HSE06 predicts that titanium orthosilicate (P2/c) has a calculated direct band gap of 4.298 eV. r²SCAN predicts that intermetallic ScZrRuZn (F-43m) has a density ρ of 7.137 g/cm^3, an average nearest-neighbor distance of 2.838 Å, an a of 6.555 Å and a ⟨d⟩ from the Zn site to its 8 NNs of 2.838 Å. PBEsol predicts that ordered Hg<sub>0.4</sub>Zn<sub>0.6</sub>S<sub>0.8</sub>Se<sub>0.2</sub> (R3m) has a cell volume per atom of 22.2 Å^3/atom. r²SCAN+D3(BJ) gives calcium indate (Fd-3m) (remark: without LO-TO splitting) a maximum zone-center phonon frequency (no LO-TO splitting) of 605 cm⁻¹.